PBEsol+D3(BJ) gives cubic K1 Li7 O4 (space group P-43m) (remark: doubtful: it includes the strain energy of another functional's geometry) an energy of mixing from Li2O and K2O in the Fm-3m structure of 219.8 meV/atom.